First-principles data

With DFT (r2SCAN), we obtain for Mg2Sc6O (magnesium scandium oxide) (space group Fm-3m) (-4.5% biaxial strain in the (110) plane, other dimensions held) a density of states within about 0.2 eV of the Fermi level of 0.883 states/eV per atom, an energy relative to the unstrained cell of 48.04 meV/atom and a mean in-plane stress, positive in tension of -9.051 GPa.
With rVV10, we obtain for C2HCl5 (space group Pnma) (at 1.5 GPa) a volume of 18.9 Å³/atom.